Simulation summary

At the r2SCAN on HSE06 geometries level, C on O's site next to F on O's site in monoclinic HfO2 (space group P21/c) (charge 0, spin 1/2, on the O site with 4 Hf at a mean 2.20 Å and the O site with 3 Hf at a mean 2.08 Å, about C1 symmetry, nucleus: O with 4 Hf at 2.13 to 2.27 Å, 2.75 Å from the atom with the most spin) (remark: this charge is never the stable one) shows a local spin population from Voronoi analysis of 0.039 electrons.
At the HSE06 level, Ti on Si's site next to a vacancy of N in beta-Si3N4 (space group P63/m) (charge -3, spin 1, on the N site with 3 Si at a mean 1.74 Å, about Cs symmetry, nucleus: Si with 3 N at 1.79 to 1.84 Å and 1 Ti at 2.48 Å, 2.48 Å from the atom with the most spin, mean of 2 alike) (remark: the ground state is unsure) shows a local spin population from Voronoi analysis of 0.107 electrons, a l = 0 projected spin population in the atom's PAW sphere of -0.013 electrons, a spin-up minus spin-down p occupation in the atom's PAW sphere of 0.008 electrons and a d-orbital spin population in the atom's PAW sphere of 0.016 electrons.
At the r2SCAN on HSE06 geometries level, a silicon interstitial in diamond cubic elemental silicon (space group Fd-3m) (charge +1, spin 1/2, about C3v symmetry, nucleus: Si with 4 Si at 2.35 to 2.36 Å, 5.68 Å from the atom with the most spin, mean of 3 alike) (remark: this charge is never the stable one) shows a local spin population from Voronoi analysis of 0.003 electrons.
According to DD-PBE0 on HSE06 geometries, a pair made of boron replacing silicon and fluorine replacing oxygen in low quartz (silicon(IV) oxide) (charge -1, spin 1/2, about C1 symmetry, nucleus: Si with 3 O at 1.65 Å, with the most spin) (remark: this charge is never the stable one) has a local spin population from Voronoi analysis of 0.644 electrons.
At the r2SCAN on HSE06 geometries level, a pair made of fluorine replacing carbon and the silicon vacancy in 4H-carborundum (4H polytype, charge 0, spin 1/2, on the hexagonal site of C and the quasi-cubic site of Si, about C1 symmetry, nucleus: Si with 4 C at 1.83 to 1.90 Å, 1.83 Å from the atom with the most spin, the 3rd highest in isotropic coupling's size of 3 such) shows a local spin population from Voronoi analysis of 0.011 electrons.